[ωB97X-D3(BJ)] gaseous VO2Br⁻, doublet, anion of: bromodioxovanadium: net atomic charge of vanadium in the Hirshfeld scheme = 0.34 e, net charge on each O atom from Hirshfeld population analysis = -0.49 e, net atomic charge of bromine in the Hirshfeld scheme = -0.36 e, Hirshfeld Nα − Nβ for the V atom = 1.03, Hirshfeld spin density on each oxygen atom = -0.02, Hirshfeld Nα − Nβ for the Br atom = 0.01
[r²SCAN] indium zinc oxide (amorphous, 1 In per 5 Zn), O atom (neighbours Zn at 1.96 Å (which has 3 O), Zn at 2.00 Å (3 O), Zn at 2.08 Å (4 O), In at 2.46 Å (6 O), In at 2.63 Å (6 O); 2.84 Å from the defect) with the most spin in its sphere at an O vacancy (charge +1; the missing O was bonded to 4 Zn; nearest metals Zn at 1.8 Å, Zn at 1.9 Å, Zn at 2.0 Å, Zn at 2.5 Å and Zn at 3.2 Å) (remark: a learned potential made the glass; this form is never the stable one in HSE06): s-orbital spin population in the atom's PAW sphere = 0.007 electrons, p-electron spin moment of the atom within its PAW sphere = 0.091 electrons
[PBE0-D3(BJ)/SMD//B3LYP-D4] cleavage of the Si–C bond in Si(OSiH3)2(OH)-CH3, a molecular model of low-k organosilicate glass, by the F⁻ ion in water, explicit solvation by 3 further H2O, 1 mol dm⁻³ etchant, by an associative mechanism (remark: this method missed its lab check): ΔG(separated reactants → reactant complex) at 25 °C = 26.8 kJ mol⁻¹, Gibbs free energy of the first transition state (Si-F bond formation) relative to the separated reactants at 25 °C = 64.9 kJ mol⁻¹, free energy of the adduct intermediate relative to the isolated reactants at 25 °C = 53.2 kJ mol⁻¹, G_rel(TS2) at 25 °C (Si–C bond rupture and H transfer, separated reactants = 0) = 170.6 kJ mol⁻¹, ΔG of the product complex vs. separated reactants (25 °C) = -51.3 kJ mol⁻¹
[LAK on r²SCAN geometries] amorphous 1:2:1 indium-gallium-zinc oxide, Zn atom (bonded to 4 O at 1.88 to 2.09 Å), defect-free quenched configuration #1 (remark: such values missed their lab check; a learned potential made the glass): ⁶⁷Zn quadrupolar coupling constant C_Q = 51.7 MHz